Relaxed structures from a DFT study of interstitial Cu at the Cd core of the Frank partial of interstitial type in CdTe (F-43m)

They can include metastable forms and reference structures, such as a clean host or a free molecule. Learned potentials proposed many of the starting structures, and made any amorphous part.

The host after the guest has left (312 Cd and 312 Te atoms), relaxed in r2SCAN:
624
Lattice="24.1519 -24.6526 0.0031 23.9229 24.6526 -0.1369 0 0 18.5481" pbc="T T T"
Te 38.913 -2.094 -0.072
Cd 41.625 2.25 -0.092
Te 25.343 3.315 -0.065
Te 19.894 7.12 -0.057
Te 28.087 7.105 -0.099
Cd 22.617 8.005 -0.073
Te 22.698 10.858 -0.079
Cd 25.389 11.8 -0.096
Cd 17.435 12.166 -0.073
Cd 33.328 12.357 -0.129
Te 25.427 14.646 -0.1
Te 17.398 14.999 -0.092
Cd 20.141 15.699 -0.098
Cd 28.082 15.657 -0.111
Te 28.068 18.494 -0.116
Cd 25.383 -22.236 0.02
Te 25.252 -19.413 -0.001
Cd 20.042 -18.521 -0.003
Cd 27.894 -18.455 -0.01
Te 20.011 -15.708 -0.006
Te 27.91 -15.639 -0.012
Cd 30.605 -14.815 -0.013
Cd 22.64 -14.661 -0.016
Te 14.703 -12.461 0.02
Te 30.62 -12 -0.021
Te 22.658 -11.827 -0.015
Cd 33.394 -11.452 -0.018
Cd 17.274 -11.226 0.001
Cd 25.324 -10.85 -0.025
Te 9.527 -9.447 0.014
Te 33.355 -8.602 -0.031
Te 17.39 -8.38 0.003
Cd 12.073 -8.132 0.037
Te 25.38 -8.009 -0.029
Cd 19.974 -7.156 -0.013
Cd 28.084 -7.109 -0.031
Cd 6.757 -5.082 0.028
Te 20.014 -4.296 -0.014
Te 28.169 -4.255 -0.038
Cd 30.923 -3.447 -0.032
Cd 22.692 -3.304 -0.022
Te 6.679 -2.265 0.018
Cd 4.012 -1.388 0.014
Te 30.925 -0.537 -0.038
Te 22.674 -0.447 -0.036
Cd 17.088 0.294 -0.025
Cd 25.403 0.462 -0.036
Te 3.87 1.429 -0.016
Te 17.047 3.298 0.025
Cd 19.773 4.237 -0.034
Te 11.873 8.503 0.03
Cd 14.717 8.69 -0.035
Te 12.241 -5.303 0.061
Cd 11.831 5.746 0.301
Cd 37.523 1.969 1.37
Te 8.036 1.552 2.019
Cd 13.679 -1.008 2.107
Cd 32.103 4.446 2.137
Te 37.358 4.65 2.132
Te 37.47 -9.228 2.225
Te 40.214 -5.832 2.201
Cd 42.959 -5.172 2.196
Te 32.261 -4.552 2.244
Cd 35.107 -4.133 2.167
Te 43.024 -2.354 2.18
Cd 8.038 -1.243 2.249
Te 40.194 1.364 2.162
Cd 5.332 2.38 2.197
Cd 45.417 2.388 2.237
Te 29.46 3.332 2.23
Te 12.876 4.061 2.24
Cd 39.947 5.828 2.16
Te 23.994 7.08 2.244
Te 32.097 7.326 2.198
Cd 26.701 8.025 2.217
Cd 34.586 8.762 2.225
Te 26.751 10.879 2.22
Te 18.664 11.055 2.248
Te 34.703 11.608 2.217
Cd 21.392 11.855 2.239
Cd 29.407 11.935 2.201
Cd 13.375 12.586 2.247
Te 21.418 14.695 2.227
Te 29.465 14.79 2.202
Cd 24.106 15.606 2.217
Cd 16.092 16 2.233
Cd 32.054 15.996 2.192
Te 24.091 18.441 2.206
Cd 26.742 19.428 2.202
Cd 24.06 23.225 2.196
Te 24.13 -23.258 2.321
Te 29.179 -19.461 2.291
Te 21.341 -19.448 2.33
Cd 23.969 -18.429 2.319
Te 16.019 -16.015 2.318
Te 31.919 -15.792 2.292
Te 23.95 -15.605 2.312
Cd 18.622 -14.878 2.313
Cd 26.607 -14.645 2.3
Te 34.701 -12.435 2.321
Te 18.681 -12.046 2.314
Te 26.638 -11.817 2.298
Cd 29.34 -10.956 2.292
Cd 21.295 -10.917 2.302
Te 21.357 -8.07 2.3
Te 29.394 -8.122 2.285
Cd 15.975 -7.52 2.295
Cd 32.158 -7.421 2.288
Cd 24.026 -7.071 2.293
Te 8.227 -5.824 2.318
Te 16.037 -4.662 2.254
Te 24.101 -4.221 2.286
Cd 18.602 -3.401 2.305
Cd 26.814 -3.302 2.29
Te 2.782 -2.39 2.343
Cd 40.393 -1.429 2.278
Te 18.544 -0.517 2.299
Te 26.838 -0.446 2.276
Cd 21.249 0.466 2.275
Cd 29.576 0.466 2.3
Te 35.199 0.581 2.259
Te 21.199 3.328 2.282
Cd 23.938 4.227 2.26
Cd 15.667 4.543 2.267
Cd 7.681 6.056 2.288
Te 15.87 7.453 2.276
Cd 18.617 8.195 2.261
Cd 13.316 -11.711 2.353
Te 13.45 -8.87 2.377
Cd 10.806 -4.572 2.369
Te 10.865 -1.733 2.437
Cd 10.54 9.397 2.385
Cd 36.449 -1.944 2.786
Te 36.223 -5.541 4.542
Cd 38.954 -4.806 4.548
Cd 31.007 -3.382 4.524
Te 38.815 -2.018 4.521
Cd 44.291 -1.407 4.509
Te 3.96 1.439 4.502
Te 44.081 1.399 4.508
Cd 41.396 2.313 4.517
Cd 35.889 5.091 4.52
Te 41.307 5.104 4.521
Cd 11.788 5.407 4.457
Te 28.064 7.114 4.549
Te 36 7.954 4.528
Cd 30.715 8.19 4.533
Cd 38.522 9.313 4.519
Te 30.768 11.06 4.53
Cd 25.397 11.801 4.541
Cd 33.3 12.401 4.525
Te 25.438 14.649 4.53
Cd 20.12 15.692 4.543
Cd 28.096 15.664 4.522
Te 20.103 18.516 4.522
Te 28.1 18.505 4.507
Cd 22.781 19.421 4.518
Te 22.771 22.255 4.51
Cd 25.463 -22.249 4.577
Te 25.268 -19.425 4.623
Cd 20.018 -18.525 4.647
Cd 27.907 -18.463 4.61
Te 19.993 -15.71 4.641
Te 27.904 -15.645 4.61
Cd 30.595 -14.82 4.592
Cd 22.623 -14.653 4.63
Te 30.612 -12.003 4.606
Te 22.654 -11.819 4.626
Cd 33.375 -11.415 4.631
Cd 17.282 -11.219 4.629
Cd 25.323 -10.839 4.617
Te 33.375 -8.577 4.609
Te 17.377 -8.371 4.61
Cd 36.222 -8.339 4.635
Te 25.394 -7.996 4.611
Cd 19.972 -7.175 4.618
Cd 28.098 -7.078 4.593
Cd 6.794 -5.061 4.617
Te 20.025 -4.314 4.602
Te 28.238 -4.223 4.593
Cd 14.711 -3.905 4.639
Cd 22.699 -3.307 4.595
Te 6.798 -2.23 4.589
Cd 4.108 -1.378 4.628
Te 22.678 -0.45 4.583
Te 31.077 -0.472 4.578
Cd 17.128 0.389 4.622
Cd 25.398 0.466 4.576
Cd 8.932 2.345 4.55
Te 17 3.341 4.585
Te 25.35 3.319 4.576
Te 33.408 3.709 4.579
Cd 19.754 4.241 4.59
Cd 28.072 4.257 4.563
Te 8.97 5.148 4.612
Te 19.896 7.125 4.582
Cd 22.624 8.005 4.567
Te 11.856 8.252 4.635
Cd 14.668 8.658 4.582
Te 22.704 10.861 4.554
Te 14.631 11.513 4.591
Cd 17.398 12.126 4.566
Te 17.381 14.962 4.55
Te 14.725 -12.501 4.658
Te 9.512 -9.414 4.664
Cd 12.047 -8.073 4.69
Te 14.584 -1.05 4.697
Cd 33.675 0.873 4.745
Te 12.148 -5.237 4.76
Te 11.678 1.753 4.944
Cd 11.523 -1.106 5.071
Te 42.981 -2.351 6.819
Cd 40.361 -1.364 6.824
Cd 29.553 0.446 6.847
Te 7.634 1.399 6.819
Te 40.091 1.398 6.84
Cd 45.464 2.374 6.76
Cd 34.581 8.76 6.827
Te 34.7 11.602 6.833
Te 29.456 14.786 6.846
Cd 24.109 15.606 6.844
Cd 32.036 16.008 6.85
Te 24.104 18.443 6.826
Cd 26.758 19.434 6.819
Cd 24.087 23.244 6.802
Te 24.194 -23.238 6.902
Te 21.354 -19.46 6.949
Te 29.185 -19.411 6.939
Cd 23.977 -18.433 6.935
Te 31.904 -15.748 6.924
Te 23.96 -15.608 6.939
Cd 26.621 -14.653 6.934
Te 34.708 -12.474 6.922
Te 26.644 -11.822 6.933
Cd 29.347 -10.968 6.926
Cd 21.276 -10.929 6.945
Te 21.347 -8.078 6.938
Te 29.379 -8.125 6.918
Cd 32.118 -7.412 6.898
Cd 24.016 -7.074 6.924
Te 40.245 -5.857 6.861
Cd 42.982 -5.17 6.859
Cd 35.008 -4.766 6.883
Te 16.118 -4.731 6.935
Te 32.217 -4.508 6.899
Te 24.089 -4.223 6.914
Cd 18.645 -3.387 6.917
Cd 26.802 -3.303 6.889
Te 2.81 -2.38 6.928
Te 18.582 -0.51 6.916
Te 26.816 -0.448 6.89
Te 35.227 -0.219 6.875
Cd 21.274 0.471 6.9
Cd 5.026 2.435 6.9
Te 21.19 3.332 6.906
Te 29.449 3.321 6.893
Cd 23.93 4.227 6.892
Te 37.294 4.446 6.89
Cd 39.861 5.726 6.868
Cd 7.702 6.114 6.922
Te 23.997 7.08 6.886
Te 15.844 7.437 6.918
Te 32.079 7.353 6.888
Cd 26.704 8.026 6.883
Cd 18.61 8.191 6.899
Cd 10.543 9.336 6.922
Te 26.749 10.88 6.863
Te 18.659 11.049 6.888
Cd 21.389 11.851 6.869
Cd 29.405 11.932 6.859
Cd 13.374 12.563 6.944
Te 21.42 14.693 6.857
Cd 16.112 15.973 6.881
Te 15.993 -16.093 6.982
Cd 18.58 -14.902 6.956
Te 18.66 -12.061 6.952
Cd 13.317 -11.73 6.97
Te 37.492 -9.25 6.999
Te 13.462 -8.894 6.981
Cd 16.003 -7.582 6.953
Te 8.166 -5.814 6.971
Cd 8.053 -1.408 6.973
Cd 15.923 4.496 6.977
Cd 32.071 4.486 6.974
Cd 10.702 -4.502 7.1
Te 12.988 4.669 7.114
Cd 37.284 1.686 7.538
Te 10.736 -1.724 7.602
Te 11.986 2.095 7.655
Te 14.557 -0.904 8.834
Cd 9.194 2.506 8.82
Cd 44.322 -1.419 9.118
Cd 33.584 0.493 9.092
Te 44.23 1.388 9.095
Cd 41.561 2.227 9.096
Te 28.064 18.497 9.15
Cd 22.821 19.425 9.149
Te 22.811 22.255 9.121
Te 30.641 -11.977 9.246
Cd 33.416 -11.415 9.233
Te 33.379 -8.555 9.216
Te 25.376 -8.011 9.243
Cd 28.079 -7.109 9.241
Cd 38.967 -4.933 9.197
Te 28.168 -4.257 9.214
Cd 14.695 -3.745 9.171
Cd 30.909 -3.413 9.234
Cd 22.689 -3.307 9.23
Te 39.009 -2.115 9.195
Te 30.912 -0.527 9.192
Te 22.67 -0.45 9.226
Cd 17.088 0.292 9.247
Cd 25.396 0.461 9.212
Te 3.871 1.43 9.245
Te 25.335 3.314 9.216
Te 33.529 3.459 9.216
Cd 19.772 4.236 9.236
Cd 28.056 4.241 9.22
Te 41.342 5.042 9.159
Te 9.054 5.244 9.233
Cd 35.815 5.228 9.184
Te 19.893 7.119 9.214
Te 28.078 7.104 9.203
Cd 22.616 8.005 9.199
Te 35.953 8.053 9.174
Cd 30.737 8.191 9.25
Cd 38.516 9.33 9.166
Te 22.697 10.859 9.188
Te 30.77 11.058 9.187
Cd 25.388 11.801 9.179
Cd 17.446 12.161 9.217
Cd 33.321 12.361 9.174
Te 25.425 14.647 9.165
Te 17.412 14.994 9.214
Cd 20.153 15.701 9.184
Cd 28.079 15.66 9.159
Te 20.139 18.525 9.17
Cd 25.386 -22.232 9.255
Te 25.261 -19.409 9.256
Cd 20.024 -18.528 9.262
Cd 27.901 -18.445 9.257
Te 20 -15.716 9.265
Te 27.922 -15.628 9.255
Cd 30.616 -14.795 9.257
Cd 22.63 -14.666 9.257
Te 14.705 -12.48 9.299
Te 22.655 -11.831 9.257
Cd 17.273 -11.235 9.277
Cd 25.321 -10.853 9.251
Te 9.523 -9.445 9.292
Te 17.39 -8.388 9.274
Cd 12.071 -8.132 9.307
Cd 36.175 -8.124 9.288
Cd 19.972 -7.161 9.254
Te 12.241 -5.304 9.332
Cd 6.754 -5.08 9.299
Te 20.012 -4.301 9.25
Te 6.676 -2.263 9.288
Cd 4.009 -1.387 9.279
Te 17.047 3.296 9.297
Te 11.875 8.508 9.305
Cd 14.722 8.685 9.259
Te 14.686 11.543 9.26
Te 36.157 -5.244 9.364
Cd 11.832 5.751 9.58
Cd 36.989 -0.228 9.702
Cd 37.858 2.305 10.386
Te 8.027 1.555 11.292
Cd 13.678 -1.008 11.379
Cd 45.444 2.392 11.429
Cd 32.148 -7.432 11.539
Cd 43.006 -5.159 11.497
Te 16.036 -4.661 11.525
Te 32.148 -4.555 11.537
Te 24.073 -4.231 11.547
Cd 26.78 -3.316 11.53
Te 43.071 -2.346 11.471
Cd 40.453 -1.392 11.517
Cd 8.034 -1.24 11.52
Te 34.861 -0.891 11.491
Te 26.799 -0.462 11.533
Cd 29.527 0.448 11.526
Cd 21.252 0.46 11.544
Te 40.338 1.407 11.494
Cd 5.323 2.388 11.465
Te 29.477 3.311 11.531
Te 12.873 4.064 11.518
Cd 23.925 4.222 11.536
Cd 32.169 4.356 11.548
Cd 15.666 4.531 11.543
Cd 39.918 5.831 11.465
Te 23.983 7.076 11.521
Te 32.161 7.251 11.523
Cd 26.685 8.027 11.51
Cd 18.621 8.188 11.538
Te 26.744 10.882 11.497
Te 18.678 11.046 11.53
Te 34.713 11.584 11.49
Cd 21.402 11.85 11.514
Cd 29.394 11.955 11.497
Te 21.434 14.69 11.5
Te 29.459 14.805 11.479
Cd 24.118 15.607 11.49
Cd 16.121 16.013 11.537
Cd 32.051 16.005 11.469
Te 24.101 18.442 11.475
Cd 26.75 19.433 11.472
Cd 24.061 23.227 11.458
Te 24.153 -23.256 11.564
Te 29.183 -19.451 11.561
Te 21.359 -19.446 11.579
Cd 23.986 -18.428 11.579
Te 16.018 -16.008 11.624
Te 31.929 -15.773 11.565
Te 23.961 -15.603 11.577
Cd 18.614 -14.886 11.588
Cd 26.618 -14.646 11.57
Te 34.708 -12.401 11.586
Te 18.684 -12.051 11.586
Te 26.648 -11.817 11.569
Cd 13.306 -11.708 11.627
Cd 29.351 -10.961 11.565
Cd 21.292 -10.92 11.574
Te 37.482 -9.146 11.593
Te 13.449 -8.866 11.644
Te 21.347 -8.074 11.571
Te 29.388 -8.125 11.556
Cd 15.974 -7.519 11.564
Cd 24.015 -7.08 11.562
Te 8.225 -5.817 11.589
Te 40.252 -5.811 11.555
Cd 10.807 -4.571 11.639
Cd 34.89 -3.799 11.553
Cd 18.604 -3.404 11.572
Te 2.784 -2.386 11.611
Te 18.545 -0.521 11.57
Te 21.19 3.321 11.554
Te 37.29 4.729 11.581
Cd 7.684 6.072 11.562
Te 15.876 7.439 11.558
Cd 34.68 8.725 11.624
Cd 13.368 12.645 11.557
Te 10.863 -1.731 11.706
Cd 10.55 9.425 11.654
Cd 11.784 5.416 13.731
Cd 25.456 -22.244 13.841
Te 36.071 -5.106 13.824
Cd 38.87 -4.78 13.824
Te 38.894 -1.936 13.811
Cd 44.332 -1.408 13.803
Cd 37.184 0.383 13.807
Te 3.957 1.444 13.772
Te 44.251 1.4 13.773
Cd 8.92 2.349 13.823
Cd 41.639 2.403 13.765
Cd 36.473 3.027 13.8
Te 33.542 3.22 13.819
Cd 28.053 4.242 13.834
Te 41.374 5.163 13.783
Te 28.069 7.104 13.821
Te 36.13 7.774 13.782
Cd 22.617 8.001 13.844
Cd 30.73 8.175 13.795
Cd 38.409 9.367 13.783
Te 22.706 10.856 13.831
Te 30.775 11.051 13.799
Cd 25.395 11.805 13.818
Cd 17.413 12.126 13.843
Cd 33.31 12.4 13.789
Te 25.442 14.653 13.807
Te 17.407 14.962 13.839
Cd 20.144 15.684 13.819
Cd 28.094 15.677 13.8
Te 20.138 18.508 13.809
Te 28.102 18.515 13.782
Cd 22.813 19.418 13.799
Te 22.808 22.249 13.788
Te 25.274 -19.418 13.892
Cd 20.085 -18.491 13.908
Cd 27.915 -18.453 13.882
Te 20.019 -15.684 13.911
Te 27.922 -15.633 13.883
Cd 30.612 -14.792 13.867
Cd 22.647 -14.648 13.9
Te 14.736 -12.461 13.925
Te 30.646 -11.973 13.882
Te 22.653 -11.818 13.898
Cd 33.414 -11.366 13.908
Cd 17.294 -11.203 13.898
Cd 25.322 -10.859 13.89
Te 9.514 -9.414 13.934
Te 33.378 -8.52 13.88
Te 17.377 -8.357 13.882
Te 25.362 -8.021 13.884
Cd 36.153 -7.992 13.863
Cd 19.971 -7.169 13.891
Cd 28.066 -7.143 13.881
Cd 6.797 -5.055 13.893
Te 20.02 -4.31 13.875
Te 28.101 -4.295 13.866
Cd 14.712 -3.903 13.912
Cd 30.837 -3.511 13.861
Cd 22.694 -3.309 13.87
Te 6.799 -2.225 13.862
Cd 4.108 -1.372 13.898
Te 30.849 -0.633 13.851
Te 22.674 -0.454 13.858
Cd 17.13 0.379 13.896
Cd 33.508 0.378 13.862
Cd 25.396 0.457 13.856
Te 16.998 3.331 13.86
Te 25.337 3.31 13.851
Cd 19.75 4.232 13.866
Te 8.967 5.152 13.886
Te 19.893 7.115 13.858
Te 11.854 8.264 13.906
Cd 14.667 8.653 13.852
Te 14.647 11.51 13.852
Cd 12.048 -8.071 13.959
Te 12.148 -5.233 14.031
Te 14.581 -1.048 13.97
Te 11.666 1.751 14.212
Cd 11.516 -1.108 14.342
Cd 34.682 8.741 15.934
Te 37.289 4.813 15.959
Te 37.48 -9.186 16.109
Te 40.233 -5.802 16.101
Cd 42.99 -5.162 16.121
Te 43.024 -2.347 16.111
Te 7.623 1.401 16.093
Te 40.399 1.397 16.072
Cd 45.517 2.392 16.081
Te 29.477 3.308 16.133
Cd 32.146 4.407 16.057
Cd 39.939 5.864 16.103
Te 32.155 7.286 16.081
Cd 26.697 8.027 16.14
Te 26.75 10.881 16.135
Te 34.71 11.594 16.09
Cd 21.394 11.845 16.147
Cd 29.404 11.942 16.114
Te 21.431 14.686 16.138
Te 29.457 14.794 16.118
Cd 24.117 15.604 16.124
Cd 16.106 16.022 16.136
Cd 32.041 16.009 16.12
Te 24.118 18.44 16.111
Cd 26.769 19.436 16.101
Cd 24.103 23.245 16.088
Te 24.236 -23.237 16.192
Te 21.372 -19.448 16.23
Te 29.181 -19.409 16.216
Cd 23.995 -18.431 16.215
Te 16.02 -15.98 16.224
Te 31.908 -15.742 16.199
Te 23.971 -15.606 16.215
Cd 18.617 -14.862 16.23
Cd 26.631 -14.655 16.208
Te 34.71 -12.459 16.201
Te 18.676 -12.028 16.226
Te 26.648 -11.825 16.207
Cd 13.309 -11.717 16.231
Cd 29.351 -10.97 16.204
Cd 21.291 -10.913 16.22
Te 21.344 -8.067 16.214
Te 29.387 -8.132 16.199
Cd 16.003 -7.576 16.228
Cd 32.143 -7.42 16.216
Cd 24.014 -7.075 16.205
Te 8.168 -5.813 16.246
Te 16.119 -4.725 16.21
Te 32.153 -4.548 16.177
Te 24.065 -4.225 16.2
Cd 34.926 -3.889 16.17
Cd 18.648 -3.386 16.197
Cd 26.775 -3.314 16.201
Te 2.825 -2.379 16.206
Cd 8.051 -1.405 16.248
Cd 40.389 -1.41 16.15
Te 34.865 -0.922 16.208
Te 18.585 -0.511 16.195
Te 26.796 -0.46 16.184
Cd 29.528 0.439 16.18
Cd 21.279 0.466 16.181
Cd 5.012 2.436 16.178
Te 21.186 3.328 16.183
Cd 23.923 4.223 16.168
Cd 15.922 4.489 16.25
Cd 7.698 6.119 16.196
Te 23.993 7.077 16.159
Te 15.843 7.429 16.184
Cd 18.609 8.184 16.174
Cd 10.547 9.35 16.198
Te 18.665 11.041 16.162
Cd 13.368 12.618 16.154
Te 13.461 -8.881 16.255
Cd 10.705 -4.502 16.375
Te 12.986 4.665 16.384
Te 10.735 -1.723 16.875
Te 11.981 2.091 16.922
Cd 37.931 2.369 17.036
Cd 36.999 -0.085 17.918
Te 14.558 -0.903 18.11
Cd 9.191 2.503 18.089
Te 36.089 -5.379 18.321
Cd 36.156 -8.213 18.429
Cd 38.845 -4.933 18.419
Cd 14.696 -3.744 18.447
Cd 44.339 -1.415 18.42
Cd 33.557 0.56 18.444
Te 44.28 1.393 18.412
Te 33.523 3.529 18.373
Cd 28.064 4.243 18.447
Te 41.358 5.058 18.404
Cd 35.827 5.271 18.371
Te 35.939 8.099 18.399
Cd 30.752 8.181 18.387
Cd 38.508 9.349 18.409
Te 30.778 11.051 18.428
Te 20.134 18.521 18.434
Cd 22.815 19.421 18.424
Te 22.823 22.252 18.403
Te 9.052 5.241 18.504
Te 14.674 11.549 18.471
